DFT results

With MACE-MPA-0 (machine-learned potential), we obtain for Mg2YFe2 intermetallic in I4/mmm an average volume per atom of 20 A^3/atom.